## Nb [Im-3m], Cr on Nb's site at the 1/2⟨111⟩ edge dislocation, Burgers vector 1/2⟨111⟩, line along ⟨112⟩, glide plane (110), one defect per 8.0 Å of line
r²SCAN on PBEsol geometries results
remark: this method missed its lab check in other metals; relaxed with another moment than this method's
defect–dislocation binding energy, positive for attraction: 0.45 eV

## SiC [P63mc], In on Si's site at the threading edge (a-type) dislocation, 4H polytype, Burgers vector 1/3⟨11-20⟩, line along [0001], glide plane (1-100), lowest core structure found, one defect per 10.1 Å of line
HSE06 on r²SCAN geometries results
remark: the same calculation in r2SCAN missed its lab check in Si; may not be converged with the cell's size; a better reconstructed core would probably bind less
binding energy to the dislocation in charge state -1 (positive = attractive): 3.10 eV
binding energy to the dislocation in charge state 0 (positive = attractive): 4.09 eV

## tungsten [No. 229], Sc solute substituting for W at the 71° mixed dislocation with Burgers vector 1/2⟨111⟩, Burgers vector b = 1/2⟨111⟩, ξ = ⟨111⟩, glide on (110), linear defect density of 1 per 8.2 Å
RPBE on PBEsol geometries results
remark: the same calculation in r2SCAN missed its lab check
defect–dislocation binding energy, positive for attraction: 0.76 eV

## silicon [No. 227], interstitial Ni at a vacancy Frank partial dislocation, Burgers vector 1/3⟨111⟩, line along ⟨110⟩, fault plane (111), core structure: 5/7 ring, with every atom fourfold, one defect per 15.4 Å of line
r2SCAN meta-GGA results
remark: this method missed its lab check
defect–dislocation interaction energy, attraction counted as positive, Fermi energy 0.15 eV above the valence band edge: 0.69 eV
defect–dislocation interaction energy, attraction counted as positive, Fermi energy 0.54 eV above the valence band edge: 0.69 eV

## aluminum arsenide [No. 216], substitutional B on the Al site at the Al-core 30° Shockley partial, Burgers vector 1/6⟨112⟩, line along ⟨110⟩, glide plane (111), core structure: glide set, with its core atoms paired along the line, one defect per 16.1 Å of line
r2SCAN meta-GGA results
remark: this method missed its lab check in Si
binding energy to the dislocation in charge state 0 (positive = attractive): 0.74 eV

## indium phosphide [No. 216], P vacancy at the In-core 90° Shockley partial, Burgers vector 1/6⟨112⟩, line along ⟨110⟩, glide plane (111), core structure: glide set, with the double-period reconstruction, one defect per 16.7 Å of line
HSE06 on r²SCAN geometries results
remark: the same calculation in r2SCAN missed its lab check in Si; includes the potential of a charged line, which depends on the cell
defect–dislocation interaction energy, attraction counted as positive, Fermi energy 0.82 eV above the valence band edge: 1.54 eV
defect–dislocation interaction energy, attraction counted as positive, Fermi energy 1.35 eV above the valence band edge: 1.01 eV

## cadmium telluride [No. 216], Ag_i at the core of the undissociated screw dislocation, Burgers vector 1/2⟨110⟩, line along ⟨110⟩, core structure: shuffle set, in the middle of a six-membered ring, one defect per 18.5 Å of line
r2SCAN meta-GGA results
remark: this method missed its lab check in Si; the core shifts or is rebuilt, so it depends on the defects' spacing
binding energy to the dislocation in charge state +1 (positive = attractive): 0.47 eV

## gallium nitride [No. 186], substitutional Fe on the Ga site at a pure-edge threading dislocation (b = a), Burgers vector 1/3⟨11-20⟩, line along [0001], glide plane (1-100), core structure: 8 ring, one defect per 10.4 Å of line
dielectric-dependent r²SCAN hybrid on r²SCAN geometries results
remark: the same calculation in r2SCAN missed its lab check in Si
binding energy to the dislocation in charge state 0 (positive = attractive): 0.38 eV

## platinum [No. 225], Hf solute substituting for Pt at the 60° dislocation with Burgers vector 1/2⟨110⟩, Burgers vector b = 1/2⟨110⟩, ξ = ⟨110⟩, glide on (111), linear defect density of 1 per 8.3 Å
r²SCAN on PBEsol geometries results
remark: this method missed its lab check in other metals
defect–dislocation binding energy, positive for attraction: 0.20 eV

## zinc oxide [No. 186], Al_Zn at a c-type screw threading dislocation, b = [0001], u = [0001], lowest-energy core of those found, linear defect density 1/(10.4 Å)
HSE06 on r²SCAN geometries results
remark: the same calculation in r2SCAN missed its lab check in Si
defect–dislocation interaction energy, attraction counted as positive, Fermi energy 0.39 eV above the valence band edge: 0.30 eV
defect–dislocation interaction energy, attraction counted as positive, Fermi energy 2.42 eV above the valence band edge: 0.30 eV

## carbon [No. 227], 30° Shockley partial dislocation with an H interstitial, Burgers vector 1/6⟨112⟩, line along ⟨110⟩, glide plane (111), core structure: glide set, with its core atoms paired along the line, one defect per 10.1 Å of line
HSE06 on r²SCAN geometries results
remark: the same calculation in r2SCAN missed its lab check in Si; the core shifts or is rebuilt, so it depends on the defects' spacing
defect–dislocation interaction energy, attraction counted as positive, Fermi energy 0.07 eV above the valence band edge: 2.33 eV
defect–dislocation interaction energy, attraction counted as positive, Fermi energy 5.13 eV above the valence band edge: 3.89 eV

## GaAs [F-43m], As on Ga's site at the Ga core of the Lomer edge dislocation, Burgers vector 1/2⟨110⟩, line along ⟨110⟩, glide plane (001), core structure: 5/7 ring, one defect per 16.0 Å of line
r2SCAN meta-GGA results
remark: this method missed its lab check in Si; the clean dislocation would itself be charged; includes the potential of a charged line, which depends on the cell; the crystal between the cell's cores is strongly sheared
E_b to the dislocation, attraction positive, E_F − E_VBM = 47% of E_g, q = +2 at the core and +1 in the bulk: 1.86 eV